[r2SCAN meta-GGA] rhombohedral Ga4Al4PAs7 in R3, rhombohedral, Sn on the Al site (site 2 of 2), 1 in every 8 substituted: ΔE_sub = 1.32 eV
[DFT (PBEsol)] rhombohedral potassium hexafluorobromate(V) in R-3m, rhombohedral, Rb on the K site, 1 in every 8 substituted: ΔE_sub = -0.09 eV
[r2SCAN meta-GGA] tetragonal ScAsTe in P4/nmm, tetragonal, Si on the As site, 1 in every 8 substituted (remark: doubtful): ΔE_sub = 0.73 eV
[SevenNet-0 (machine-learned potential)] orthorhombic OsOCl2 in Immm, orthorhombic, F on the O site, 1 in every 9 substituted (remark: doubtful: it includes the strain energy of another functional's geometry): ΔE_sub = 0.23 eV
[HSE06 hybrid DFT] rhombohedral Na2SrSnCl6 in R3, rhombohedral, Ca on the Na site (site 1 of 2), 1 in every 8 substituted (remark: doubtful: it includes the strain energy of another functional's geometry): ΔE_sub = 0.23 eV
[MACE-MPA-0 (machine-learned potential)] zinc-blende boron nitride, Cd on the B site, 1 in every 27 substituted: ΔE_sub = 11.27 eV
[r2SCAN meta-GGA] rhombohedral LiLuS2 in R-3m, rhombohedral, P on the S site, 1 in every 14 substituted: ΔE_sub = 3.42 eV
[r2SCAN meta-GGA] Zr3C2Sn in P63/mmc, Sc substituting for Zr (3-fold site), 1 in 18 (remark: doubtful): ΔE_sub = 0.04 eV
[r2SCAN meta-GGA] Sr3Au3Al2 in P21/m, Cu substituting for Au (8-fold site), 1 in 12: ΔE_sub = 1.70 eV
[PET-OMat-S (machine-learned potential)] InGaSb2 in Pmc21, Sn substituting for In, 1 in 8: ΔE_sub = 0.39 eV
[SevenNet-l3i5 (machine-learned potential)] monoclinic Ga2AlAsSb2 in Cm, monoclinic, Mg on the Al site, 1 in every 6 substituted: ΔE_sub = -0.18 eV
[r2SCAN+SOC] tetragonal ScV4Al8 in I4/mmm, tetragonal, Si on the Al site (10-fold site), 1 in every 16 substituted: ΔE_sub = -0.38 eV
[HSE06 hybrid DFT] Sc2SbO2 in I4/mmm, Ge substituting for Sb, 1 in 5: ΔE_sub = 0.84 eV
[MACE-MPA-0+D3(BJ) (machine-learned potential)] cadmium germanium diphosphide chalcopyrite, Pb on the Ge site, 1 in every 8 substituted: ΔE_sub = 1.25 eV
[DFT (PBEsol)] tetragonal Sc5IrZn4 in P4/mmm, tetragonal, Mg on the Sc site (site 1 of 3), 1 in every 20 substituted: ΔE_sub = 0.41 eV
[r2SCAN-L] cubic Laves phase lanthanum dialuminide in Fd-3m, cubic, Cd on the Al site, 1 in every 32 substituted (remark: doubtful: it includes the strain energy of another functional's geometry): ΔE_sub = 0.44 eV
[MS-B86bl] hexagonal TiFeP in P-62m, hexagonal, Se on the P site (next to 3 Fe and 6 Ti), 1 in every 9 substituted (remark: doubtful: it includes the strain energy of another functional's geometry): ΔE_sub = 1.57 eV
[r2SCAN+rVV10] MgLa2CoC in P4/mmm, B substituting for C, 1 in 6: ΔE_sub = 0.57 eV
[HSE06 hybrid DFT] tetragonal LaZnNiGe2 in I-4m2, tetragonal, Au on the Zn site, 1 in every 5 substituted: ΔE_sub = 0.14 eV
[DFT (PBEsol)] orthorhombic CN in Pnnm, orthorhombic, B on the C site, 1 in every 16 substituted: ΔE_sub = -1.79 eV
[OFR2] triclinic Mg13Ag2 in P-1, triclinic, Cu on the Ag site, 1 in every 6 substituted (remark: doubtful: it includes the strain energy of another functional's geometry): ΔE_sub = 0.39 eV
[OFR2] tetragonal Cu2CdO4 in I41/a, tetragonal, In on the Cd site, 1 in every 4 substituted (remark: doubtful: it includes the strain energy of another functional's geometry): ΔE_sub = -1.60 eV
[r2SCAN meta-GGA] beta-moly disilicide in P6222, hexagonal, Na on the Si site, 1 in every 18 substituted: ΔE_sub = 2.78 eV
[optPBE-vdW] B1 cadmium monosulfide, Sc on the Cd site, 1 in every 16 substituted (remark: doubtful): ΔE_sub = -3.24 eV
[HSE06 hybrid DFT] tetragonal Cu2InBi2Se2O4 in I4/mmm, tetragonal, Fe on the Bi site, 1 in every 8 substituted (remark: doubtful: it includes the strain energy of another functional's geometry): ΔE_sub = -0.12 eV
[r2SCAN+SOC] tetragonal Pb2TiNbO6 in P4/mmm, tetragonal, Sb on the Pb site, 1 in every 8 substituted: ΔE_sub = 1.76 eV
[HSE06 hybrid DFT] MgRh2NiC in P4/mmm, Co substituting for Rh, 1 in 12: ΔE_sub = 1.49 eV
[r2SCAN+SOC] D019 Ni3Sn, Lu on the Sn site, 1 in every 6 substituted: ΔE_sub = -0.57 eV
[PET-MAD-S 1.6 (machine-learned potential)] tetragonal CaYIn6 in P4/mmm, tetragonal, Sr on the Y site, 1 in every 4 substituted: ΔE_sub = 0.60 eV
[PET-OMat-S (machine-learned potential)] cubic Pa3P4 in I-43d, cubic, Cl on the P site, 1 in every 16 substituted: ΔE_sub = 0.18 eV
[PET-OMat-S (machine-learned potential)] rhombohedral Sc8CAs3S3 in R-3m, rhombohedral, P on the As site, 1 in every 6 substituted: ΔE_sub = -0.45 eV
[r2SCAN meta-GGA] hexagonal Y8Te in P-62m, hexagonal, Lu on the Y site (12-fold site), 1 in every 24 substituted: ΔE_sub = 0.13 eV